Computed values

PBEsol gives Fe5Pt3Ni2 (P4/mmm, tetragonal) (at 5 GPa) a volume of 12.2 Å³ per atom. LDA predicts that hexagonal Mg2Ni (P6222, hexagonal) has a lattice constant a of 5.077 Å, a lattice constant c of 12.90 Å, a density of 3.712 g/cm³, a mean distance to the nearest neighbour of 2.583 Å, a shortest distance from Ni to its first shell of neighbours of 2.538 Å and a longest distance from Ni to its first shell of neighbours of 2.621 Å. As measured, Mg2Ni (P6222) has a = 5.205, c = 13.236 Å and a density of 3.46 g/cm³ (Mg2Ni type). CHGNet 0.3.0 (machine-learned potential) gives 2H-silicon carbide (+0.75% biaxial strain in the (0001) plane) a lowest optical phonon at the zone centre (negative if imaginary) of 152.4 cm⁻¹. SevenNet-l3i5+D3(BJ) (machine-learned potential) gives LuSi2NbO8 (I-4m2, tetragonal) (-3% biaxial strain in the (001) plane) a volume of 10.5 Å³ per atom.